r2SCAN+SOC gives Br replacing S in WC-type hafnium monosulfide (#187) (site fraction 1/18) a density of states within about 0.4 eV of the Fermi level of 0.224 states/eV per atom.

LDA predicts that a neutral S-on-As antisite in La6As2SeS3 (C2/m) (36-atom cell) has a density of states within about 0.4 eV of the Fermi level of 0.427 states/eV per atom.

HSE predicts that Ag substituting for Pt (12-fold site) in TiPt2CuAl2 (P2/m) (1 in 12) has a density of states within about 0.4 eV of the Fermi level of 0.304 states/eV per atom.

GGA-PBEsol predicts that Ge7Si4C3 (#160) has a density of states within about 0.4 eV of the Fermi level of 0.131 states/eV per atom.

r2SCAN+D3(BJ) gives NbPtS4 (#10) a density of states within about 0.4 eV of the Fermi level of 0.486 states/eV per atom.

HSE gives a neutral N vacancy (next to 3 Hf and 3 Sc) in Sc4HfN4 (R-3m) (36-atom cell) a density of states within about 0.4 eV of the Fermi level of 0.287 states/eV per atom.

HSE predicts that Ti11PdIr4 (#5) (middle pair) has a density of states within about 0.4 eV of the Fermi level of 0.769 states/eV per atom.

HSE gives ZrTi3Zn8 (#156) a density of states within about 0.4 eV of the Fermi level of 0.341 states/eV per atom, a spin polarisation near the Fermi level of -8.28 % and a largest spin moment on one atom of 1.541 μB.

HISS predicts that a neutral Li interstitial in Ba2Zr6O13 (#12) (cell size N_atoms = 42) has a density of states within about 0.4 eV of the Fermi level of 0.095 states/eV per atom.

GAM gives a neutral Pd antisite on the La site in LaPdIn (#157) (cell size N_atoms = 27) a density of states within about 0.4 eV of the Fermi level of 0.762 states/eV per atom.

HSE12s predicts that Te substituting for P in Ni8In2P (P4/mmm) (1 in 4) has a density of states within about 0.4 eV of the Fermi level of 0.401 states/eV per atom.

r2SCAN+SOC predicts that In substituting for Ag (next to 10 Ag and 2 Au) in Au2Ag7 (P-31m) (1 in 21) (remark: doubtful) has a density of states within about 0.4 eV of the Fermi level of 0.302 states/eV per atom.

HISS gives Ca replacing Mg in MgRu2Al3 (#123) (site fraction 1/9) (remark: doubtful) a density of states within about 0.4 eV of the Fermi level of 0.154 states/eV per atom.

HSE gives a neutral Sb antisite on the In site in InGa3N2Sb2 (#160) (cell size N_atoms = 32) a density of states within about 0.4 eV of the Fermi level of 0.169 states/eV per atom.

LDA gives a neutral Nb interstitial in NbW3S7Te (#156) (cell size N_atoms = 36) a density of states within about 0.4 eV of the Fermi level of 0.371 states/eV per atom.

WC gives BaCoGa6 (#123) a density of states within about 0.4 eV of the Fermi level of 0.517 states/eV per atom.

GGA-PBEsol gives La2Ti13Se12 (P1) (middle pair) a density of states within about 0.4 eV of the Fermi level of 0.767 states/eV per atom and an interaction energy of the pair (negative for attraction) of -1.357 eV.

r²SCAN gives Fe replacing Ni in delta-Al3Ni2 (site fraction 1/18) a density of states within about 0.4 eV of the Fermi level of 0.325 states/eV per atom.

GGA-PBEsol gives a neutral Ni antisite on the Co site (next to 8 Co and 4 Fe) in Fe2Co5Ni (#139) (cell size N_atoms = 32) (remark: doubtful: two programs disagree under PBEsol) a density of states within about 0.4 eV of the Fermi level of 1.101 states/eV per atom and a spin polarisation near the Fermi level of -38.35 %.

BEEF-vdW predicts that Ta replacing Zr (8-fold site) in Zr4MnRh3 (#123) (site fraction 1/16) has a density of states within about 0.4 eV of the Fermi level of 0.834 states/eV per atom.

MS0 predicts that a neutral Mo antisite on the Pd site (5-fold site) in MoPd2Ge3 (#26) (cell size N_atoms = 24) has a density of states within about 0.4 eV of the Fermi level of 0.394 states/eV per atom.

LDA gives Ca2Ni4AlSi3 (#115) a density of states within about 0.4 eV of the Fermi level of 0.632 states/eV per atom.

r²SCAN predicts that Hf3TiBi2P2 (#156) has a density of states within about 0.4 eV of the Fermi level of 0.332 states/eV per atom.

GGA-PBEsol predicts that Ni substituting for Pd (site 2 of 2) in MnFe2Co4Pd2 (P3m1) (25% Ni) has a density of states within about 0.4 eV of the Fermi level of 1.300 states/eV per atom, a spin polarisation near the Fermi level of -31.70 %, a net spin moment of the cell of 23.18 μB and a largest spin moment on one atom of 2.642 μB.

r²SCAN predicts that Rh2AuIn (#123) has a density of states within about 0.4 eV of the Fermi level of 0.828 states/eV per atom.

HISS gives Hf2TaIr (#123) a density of states within about 0.4 eV of the Fermi level of 0.549 states/eV per atom.

HSE predicts that Re substituting for W in WCrMn4 (F-43m) (1 in 4) has a density of states within about 0.4 eV of the Fermi level of 0.805 states/eV per atom.

r²SCAN gives HfPt7 (#12) a density of states within about 0.4 eV of the Fermi level of 0.765 states/eV per atom.

GGA-PBEsol gives Hf5TaC4N2 (#164) a density of states within about 0.4 eV of the Fermi level of 0.194 states/eV per atom.

LDA predicts that a neutral H interstitial in HfIrCu4 (F-43m) (24-atom cell) has a density of states within about 0.4 eV of the Fermi level of 0.543 states/eV per atom.

HSE predicts that a neutral vacancy on the N sublattice (next to 3 Y and 3 Zr) in Y2Zr2N3 (#2) (cell size N_atoms = 35) has a density of states within about 0.4 eV of the Fermi level of 0.341 states/eV per atom.

WC gives Sr4Al2Ge2BiAs (#6) a density of states within about 0.4 eV of the Fermi level of 0.229 states/eV per atom.